Simulation summary

Task: estimate the HSE06 on r2SCAN geometries result for an O atom (bonded to 2 In and 2 Ga at 1.81 to 2.29 Å) in amorphous phase of InGaZnO₄ (3 K/ps quench) (pristine structure from quench run 8) (remark: such values missed their lab check; a learned potential made the glass).
Answer: quadrupole coupling C_Q of ¹⁷O -2.22 MHz